First-principles data

Task: estimate the HSE06 result for the (001) surface of La2Ni3Si2 [C2/m] (17.8 Å film).
Answer: mean density of states in a window of roughly ±0.2 eV centred on EF 0.510 states/eV per atom

Q: What does HSE06 give for CsLuTe2 (11-20) [P6_3/mmc] (6.6 Å film)?
A: The electron affinity (EA) is 2.30 eV.

Task: estimate the PET-OMat-S (machine-learned potential) result for Lu2S2Te [Immm].
Answer: average volume per atom 28.4 Å^3/atom

Task: estimate the HSE03+SOC result for Au3Cu2 (001) [C2/m] (13.4 Å film) (remark: doubtful: it includes the strain energy of another functional's geometry).
Answer: surface energy 1.14 J m⁻²
Experiment gives Cu0.4Au0.6 (alloy) a mean surface energy of 0.91 J/m² (1123 K).

Q: What does WC give for alpha-tellurium dioxide (101) (4.1 Å film)?
A: The ionization potential is 5.35 eV.

Q: What does r2SCAN give for neutral oxygen at an interstitial site (O_i) in Co5Se8 [I-4m2] (26-atom cell)?
A: The displacement d_max of the most displaced host atom is 0.356 angstrom.

Task: estimate the LDA result for MgAuCu2 [I4/mmm].
Answer: mean density of states in a window of roughly ±0.4 eV centred on EF 0.299 states/eV per atom

Q: What does SOGGA11 give for Pt2ZnSi2 [C2/m] (remark: doubtful: it includes the strain energy of another functional's geometry)?
A: The ΔEf is -0.51 eV/atom.

Task: estimate the r2SCAN+SOC result for a cadmium substitutional on indium (Cd_In) in Cu2In [Fd-3m] (1 in 8) (remark: doubtful).
Answer: ΔE_sub 0.23 eV

Task: estimate the r2SCAN result for a neutral N vacancy (site 4 of 6) in TaW2N3 [P3m1] (48-atom cell).
Answer: average nearest-neighbor outward relaxation at the defect site 0.209 angstrom and displacement d_max of the most displaced host atom 0.853 angstrom

Task: estimate the PBEsol result for the (100) surface of ZrFeNiSi2 [I-4m2] (5.6 Å film).
Answer: surface energy 2.70 J m⁻²

Q: What does LAK give for Hf2W2C3Si [P6_3/mmc] (remark: doubtful: it includes the strain energy of another functional's geometry)?
A: The ΔEf is -0.26 eV/atom.

Q: What does HSE06 give for KNbO3 [Pm-3m]?
A: The isotropic shear modulus μ (Hill approximation) is 130.3 GPa, the Young's modulus (Voigt–Reuss–Hill average) is 321.9 GPa, the elastic modulus C11 is 436.6 GPa, the elastic modulus C12 is 85.80 GPa, the elastic modulus C44 is 106.6 GPa and the Poisson's ratio from the Hill-averaged bulk and shear moduli is 0.235.
As measured, it has a C11 of 255 GPa (cubic perovskite), a C12 of 80 GPa (cubic perovskite) and a C44 of 90 GPa (cubic, high-temperature cubic phase).

Task: estimate the AM05 result for a silicon substitutional on aluminum (Si_Al) in MgLa2Al [P4/mmm] (1 in 8) (remark: doubtful: it includes the strain energy of another functional's geometry).
Answer: ΔE_sub -0.43 eV

Task: estimate the r2SCAN result for a neutral vacancy on the silicon sublattice (V_Si) (site 1 of 8) in GeSi4C2 [Cm] (42-atom cell).
Answer: displacement d_max of the most displaced host atom 0.427 angstrom

Task: estimate the r2SCAN result for a (100)-cut slab of Hf2IrCo2 (about 10 Å thick (on the ordered crystal's own axes), with Ru for the outermost Co).
Answer: mean density of states in a window of roughly ±0.2 eV centred on EF 0.877 states/eV per atom

Task: estimate the HSE06 result for an antimony substitutional on mercury (Sb_Hg) (site 1 of 2) in MgHg2Zn2Te5 [R3m] (1 in 8).
Answer: calculated maximum gap around the Fermi energy 0.704 eV and calculated energy of the lowest unoccupied state relative to the highest occupied state 0.000 eV

Q: What does r2SCAN+SOC give for neutral platinum on the germanium site (Pt_Ge) (8-fold site) in Pt6Ge3Si [C2/m] (30-atom cell, from the pure elements) (remark: doubtful: it includes the strain energy of another functional's geometry)?
A: The energy of formation is 0.35 eV.

Task: estimate the SevenNet-0 (machine-learned potential) result for neutral hydrogen at an interstitial site (H_i) in Cd3S2Se [Immm] (30-atom cell, from the pure elements).
Answer: energy of formation 0.43 eV

Task: estimate the HSE12s result for La2Pt3NiIn2 [P3m1].
Answer: mean density of states in a window of roughly ±0.4 eV centred on EF 0.431 states/eV per atom

Task: estimate the HSE06 result for neutral arsenic on the scandium site (As_Sc) (next to 3 As and 3 S) in Sc6SbAs3S2 [P-1] (36-atom cell, from the pure elements) (remark: doubtful: it includes the strain energy of another functional's geometry).
Answer: energy of formation 4.30 eV

Task: estimate the PBEsol result for a neutral Mg-on-Sr antisite (site 1 of 2) in Sr3Mg3Ga8 [C2/m] (28-atom cell).
Answer: mean density of states in a window of roughly ±0.4 eV centred on EF 0.328 states/eV per atom

Task: estimate the PBEsol+D3 result for Cs substituting for Ba in BaI2O6 [C2/c] (1 in 4) (remark: doubtful: it includes the strain energy of another functional's geometry).
Answer: ΔE_sub 5.02 eV

Task: estimate the HSE06 result for Ag5Cu4 [I4mm].
Answer: mean density of states in a window of roughly ±0.4 eV centred on EF 0.235 states/eV per atom

Task: estimate the HSE03 result for BaPt2Sb2 (110) [C2/m] (14.3 Å film).
Answer: vacuum work function 3.85 eV

Q: What does r2SCAN+rVV10 give for Zr3SSe5 [Cm]?
A: The unit cell dimension a is 13.93 angstrom, the length of lattice vector b is 3.771 angstrom, the c lattice constant is 8.979 angstrom, the volumetric mass density is 5.116 g/cm3, the average nearest-neighbor distance ⟨dNN⟩ is 2.645 angstrom and the average bond length from S to its 3 closest atoms is 2.566 angstrom.

Q: What does PET-MAD-S 1.6 (machine-learned potential) give for CaLa4Zn5 [P4/mmm]?
A: The average volume per atom is 26.0 Å^3/atom.

Q: What does AM05 give for MoNi3 [Pmmn] (remark: doubtful: it includes the strain energy of another functional's geometry)?
A: The ΔEf is -0.14 eV/atom.

Task: estimate the PBEsol result for neutral copper on the silicon site (Cu_Si) in Sc3Cu4Si2 [P-62m] (27-atom cell, from the pure elements).
Answer: energy of formation 1.87 eV

Task: estimate the PBEsol result for a nickel substitutional on silver (Ni_Ag) in Ag2HgGeSe2Te2 [C2] (1 in 8).
Answer: calculated energy of the lowest unoccupied state relative to the highest occupied state 0.000 eV

Q: What does AM05 give for ScGe (scandium monogermanide) [I4_1/amd] (remark: doubtful: it includes the strain energy of another functional's geometry)?
A: The ΔEf is -0.88 eV/atom.

Q: What does PBEsol give for Mn2Fe4MgZnN2 [I4/mmm]?
A: The average volume per atom is 10.4 Å^3/atom.